Computed values

We ran PBE+U on triclinic F9Fe2O3V2 in P1 and found that its magnetic moment is 0.06 μB per atom. When monoclinic B2CoFe in P2_1/m (-0.8% isotropic strain within the (001) plane) is calculated with DFT (PBE), the magnetic moment is 0.27 μB per atom.